First-principles data

[ωB97M-V/C-PCM//B3LYP-D4] water-induced Si–C bond rupture in a low-κ organosilicate modeled as a Si(CH3)2(OH)-CH3 cluster in aqueous solution, 3 further explicit waters, in pure water, dissociative path (remark: this method missed its lab check): ΔG‡ at 25 °C (maximum rise in G from the reactants or any prior minimum) = 213.1 kJ/mol, log10 of the Eyring rate constant per bond (s⁻¹) in pure water at 25 °C = -24.5